formula & symmetry & system & method & remark & result \\
\hline
gaseous GeMe3(NEt2)⁺ & - & doublet, cation of: (diethylamino)trimethylgermane & ωB97X-D3(BJ) & - & Hirshfeld charge on the Ge atom 0.49 e; Hirshfeld charge on each methyl ligand 0.00 e; Hirshfeld charge on the diethylamido ligand 0.52 e; Hirshfeld spin population on the Ge atom 0.02; Hirshfeld spin population on each methyl ligand 0.02; Hirshfeld spin population on the diethylamido ligand 0.95 \\
titanium disilicide (TiSi$_2$) & Fddd, #70 & free-standing [010] NW (diameter 1.32 nm), a shortest and c longest, Ti$_{27}$Si$_{54}$ per period, 81 atoms in total, 300 K, current parallel to the wire & PBEsol on rescaled r2SCAN geometries & not checked against measurements; partly reconstructed from the ideal cut; the k-mesh may miscount a channel & ballistic conductance 5.54 G₀; ballistic conductance per cross-sectional area 0.315 ×10¹⁵ S/m²; ratio to the bulk's ballistic conductance per area 0.527; ratio to the bulk's conductivity (at the same constant relaxation time) 0.170 \\
V_O–F complex near the a-HfO$_2$/a-InGa$_3$Zn$_2$O$_8$ interface & - & 2.5 angstroms inside the InGa$_3$Zn$_2$O$_8$ (amorphous) from interface 1 & HISS & one site in one model; shallow levels aren't counted & stable charge across the gap of amorphous InGa3Zn2O8 1 e \\
amorphous In-Zn oxide (In:Zn = 1:1) & - & Zn atom (bonded to 4 O; 3.95 Å from the defect) at interstitial H (charge -1; as a hydroxyl; nearest metals Zn at 2.5 Å, Zn at 2.6 Å, Zn at 2.7 Å, In at 2.8 Å and Zn at 3.0 Å) & r2SCAN & such values missed their lab check; a learned potential made the glass; it may ionize in a larger cell; metals trap two of the electrons, and in HSE06 such forms are almost never as stable as charge +1; includes a lasting rearrangement of the glass & quadrupole coupling C_Q of ⁶⁷Zn -25.9 MHz; field-gradient asymmetry η 0.22 \\
EtCpH adsorbed on the Ir(211) surface & - & EtCpH: 1-ethylcyclopentadiene & RPBE//rev-vdW-DF2 & the same calculation in rev-vdW-DF2 missed its lab check on binding energies & harmonic free energy of adsorption at 10 Pa (200 °C) -0.42 eV; harmonic free energy of adsorption at 10 Pa (300 °C) -0.12 eV; harmonic free energy of adsorption at 10 Pa (400 °C) 0.18 eV \\
bromine-terminated silicon (100) in the 2×1 reconstruction (one Br at each end of every dimer) & - & one impact of a neutral 25 eV Ar atom, incident along the normal, on a line that passes 0.53 Å from Si 2.5 Å below the top and 1.39 Å from Si 3.8 Å below the top, slab at 0 K, depths below the host's highest atom, negative above it & r2SCAN molecular dynamics & one trajectory, not a mean & depth of the projectile (at 37.9 fs) -1.29 Å; depth of the projectile (at 44.1 fs) -0.65 Å; depth of the projectile (at 64.2 fs) 1.08 Å; depth of the projectile (at 86.2 fs) 1.55 Å; depth of the projectile (at 239.2 fs) 0.74 Å; depth of the projectile (at 356.8 fs) -1.32 Å \\
monoclinic HfO2 & P21/c & Re on Hf's site, net spin 1 μB at charge -4 and 0 μB at charge -5 & r2SCAN & an unsure charge correction & mass-weighted displacement ΔQ between the charge states (-4/-5) 2.22 amu^½ Å; largest displacement of an atom between the charge states (-4/-5) 0.12 Å \\
amorphous In-Zn oxide (In:Zn = 1:2) & - & O atom (bonded to 3 In; to 3 In and 1 Zn without the defect; 3.07 Å from the defect) at an O vacancy (charge +2; the missing O was bonded to 1 In and 3 Zn; nearest metals Zn at 2.0 Å, Zn at 2.2 Å, In at 2.4 Å, Zn at 2.7 Å and Zn at 3.3 Å) & r2SCAN & not checked against measurements; a learned potential made the glass; includes a lasting rearrangement of the glass; without the cell's charged background, about 0.2 eV higher per unit of positive charge; with the core hole its sign may differ & initial-state O 1s binding-energy shift (relative to its element's mean in the defect-free film) 0.25 eV; initial-state O 1s binding-energy shift (relative to the same atom without the defect) 0.13 eV \\
a-InGaZnO$_4$ (cooling rate 270 K/ps) & - & O atom (bonded to 1 Ga and 2 Zn; 2.74 Å from the defect) at an O vacancy holding one H (charge +1; as H on metal; the missing O was bonded to 1 Ga and 3 Zn; nearest metals Ga at 1.8 Å, Zn at 2.1 Å, Zn at 2.3 Å, Zn at 2.8 Å and Zn at 2.9 Å) & r2SCAN & not checked against measurements; a learned potential made the glass; without the cell's charged background, about 0.2 eV higher per unit of positive charge; with the core hole its sign may differ & initial-state O 1s binding-energy shift (relative to its element's mean in the defect-free film) -0.29 eV; initial-state O 1s binding-energy shift (relative to the same atom without the defect) 0.23 eV \\
gaseous Sc(OH) & - & name: hydroxoscandium & ωB97X-D3(BJ) & - & Sc-O distance 1.815 Å \\
β-Si$_3$N$_4$(0001) (NH$_2$: 6.0 nm⁻², NH: 6.0 nm⁻²) & - & band of the antisymmetric N-H stretch of weakly hydrogen-bonded NH2 bonded to Si (7 modes per cell) at the reacting site before the step N-H* + MoF6 → N-MoF5* + HF, slab model with a cell area of 1.5 nm² & PBEsol & such values missed their lab check in r2SCAN+rVV10 & harmonic wavenumber (intensity-weighted mean) 3509 cm-1 \\
a-InGaZnO (In:Ga:Zn = 1:1:2) with one O atom replaced by F & - & O site coordinated by one Ga (1.92 Å), two Zn (1.94, 2.03 Å) and one In (2.20 Å) in the pristine host & r2SCAN & a learned potential made the glass; not checked against measurements; one site in one model & reaction energy of filling the O vacancy (negative if favourable) (from ½F2, charge 0 when empty and +1 when filled, Fermi level at the conduction band minimum) -4.79 eV; reaction energy of filling the O vacancy (negative if favourable) (from ½F2, charge +2 when empty and +1 when filled, Fermi level at the conduction band minimum) -4.37 eV \\
gas-phase reaction Pt(CO)3(PF3) → Pt(CO)3 + PF3 & - & - & PBE0-D3(BJ) & - & Pt-P distance to the leaving ligand in the reactant 2.232 Å; total Wiberg-Mayer bond order to the leaving ligand 0.57; relaxed force constant of the bond that breaks 180 N/m; Bader charge on the leaving ligand in the reactant 0.11 e; electronic dissociation energy to unrelaxed fragments 166 kJ/mol \\
amorphous 2:1:1 indium-gallium-zinc oxide & - & In atom (bonded to 5 O at 2.05 to 2.23 Å), sample 1, generated by quenching, no defect introduced & LAK on r2SCAN geometries & such values missed their lab check, which had only other elements; a learned potential made the glass & quadrupole coupling C_Q of ¹¹⁵In -252 MHz \\
molybdenum monophosphide (MoP) & P$\bar{6}$m2, #187 & Ru solute, chemical potentials bounded by the elemental phases or spontaneous vacancy formation, competing compounds not considered & optB86b-vdW on r2SCAN geometries & the same calculation in r2SCAN missed its lab check; this route is in doubt & equilibrium activation energy of diffusion by Mo vacancies, from its most stable site (Mo-rich) 5.97 eV; equilibrium activation energy of diffusion by P vacancies, from its most stable site (Mo-rich) 5.03 eV; equilibrium activation energy of diffusion by Mo vacancies, from its most stable site (P-rich) 4.60 eV; equilibrium activation energy of diffusion by P vacancies, from its most stable site (P-rich) 9.14 eV \\
amorphous HfO$_2$ film on amorphous InGaZnO$_4$ & - & Zn atom (bonded to 3 O at 1.91 to 1.99 Å; 2.9 Å into the amorphous InGaZnO4 from the interface) in a stack & HSE06 & one small model of the interface & intrinsic-atomic-orbital (IAO) charge of Zn (ground state) 1.48 e \\
diamond (carbon) & - & tungsten on a lattice site, charge +2, atom: C with 4 C at 1.52 to 1.63 Å and 1 W at 2.18 Å, 2.2 Å from the defect & HSE06 ΔSCF on r2SCAN geometries & such values missed their lab check & core-level C 1s binding-energy shift (relative to the perfect crystal) 2.57 eV \\
Mg(SH)⁺(g) → Mg(g) + SH⁺(g) & - & - & ωB97M-V//ωB97X-D3(BJ) & not checked against measurements & dissociation energy at 0 K 5.03 eV \\
alpha-quartz silicon dioxide & P3$_2$21, #154 & pair made of an oxygen interstitial and hydrogen at an interstitial site, total magnetic moment 1 μB for q = 0 and 0 μB for q = -1, metastable configuration at q = -1 & HISS & such values missed their lab check & emission width at 0 K (electron capture at charge 0) 0.71 eV; emission width at 0 K (hole capture at charge -1) 0.67 eV \\
polar Pca2₁ ZrO$_2$ with cation-site fractions of 6.25% In and 6.25% Nb & - & fully relaxed, single Zr$_{28}$In$_2$Nb$_2$O$_{64}$ SQS & LDA & not checked against measurements & lattice constant a 5.213 Å; lattice constant b 5.008 Å; lattice constant c 5.030 Å \\
gallium(III) nitride (GaN) & - & nitrogen-site silicon, overall spin moment 0 μB when the defect charge is +3, 1 μB when it is +2 & HSE06 + one-dimensional multiphonon theory & it has rearranged away from the named sites; one charge is never the lowest (negative U); the same atoms are lower as another defect; the repulsion is overstated; such values missed their lab check badly, and real capture can be far faster & direct multiphonon capture cross-section at 300 K (hole capture at charge +2) 7.7e-23 cm²; direct multiphonon capture cross-section at 450 K (hole capture at charge +2) 1.1e-21 cm²; direct multiphonon capture coefficient at 300 K (hole capture at charge +2) 7.7e-16 cm³/s; activation energy of the capture cross-section near 300 K (hole capture at charge +2) 0.17 eV \\
cyclo[CH(SiI)CHCHCHCH] adsorbate on PtSi(011) with Si termination (axes b < a < c) & - & - & r2SCAN+rVV10//rev-vdW-DF2 & the same calculation in rev-vdW-DF2 missed its lab check; some starts fell apart, so it may be short-lived & formation energy (against HI(g), SiH4(g), CH4(g) and H2(g)) 3.60 eV \\
FSG (SiOF) with 7 at.% F (modeled as Si$_{36}$F$_8$O$_{68}$) & - & reaction Si-O + H2 → Si-H + H-O of one molecule with one Si-O bond, site selected for a low-lying product state, Si–O distance 1.63 Å, first shell of 4 O for the attacked Si and 2 Si for the leaving O, Si–O–Si = 123° & r2SCAN on r2SCAN+rVV10 geometries & barely checked against measurements; the glass is a bond-switching model; probably about 0.2 eV too low, to judge by coupled cluster on molecules & transition-state energy (relative to the free gas and the empty glass) 2.31 eV; activation barrier (from the molecule's lowest state beside the bond) 2.25 eV \\
gas-phase reaction Sn(iPr)(NMe2)3 → SnH(NMe2)3 + propene & - & - & transition-state theory on ωB97M(2)//PBE0-D3(BJ) & not checked against measurements & log10 of the high-pressure rate constant in s⁻¹ (200 °C) -20.7; log10 of the high-pressure rate constant in s⁻¹ (300 °C) -14.7; log10 of the high-pressure rate constant in s⁻¹ (400 °C) -10.5 \\